DFT results

rosiaite-type manganese antimonate | r2SCAN+U | bulk modulus B: 130 GPa
LiSnVO4 (No. 74) | r2SCAN+U+rVV10 | magnetization M: 0.0 μB per atom